Crystal	Symmetry	Case	Functional	Mean-field Curie temperature from energy mapping [K]	Weiss temperature θ from a fit to spin-configuration energies [K]	Magnon bandwidth W from a fit to the energies of magnetic configurations [meV]	D_sw (energy-mapping method) [meV Å²]
NaMn6O8(PO4)	I41/acd	transition: Curie	r2SCAN+U fit to orders	310	310	67	65